First-principles data

* ordered AlP₀.₁₂₅As₀.₃₇₅Sb₀.₅ (C2), point defect Fᵢ⁰, 32-atom cell, chemical potentials of the pure elements: LDA (remark: doubtful: it includes the strain energy of another functional's geometry) formation energy -3.26 eV